Calculated properties

Crystal; Symmetry; Functional; Theoretical bandgap energy [eV]
NaLaTi2O6; R3; HSE; 3.81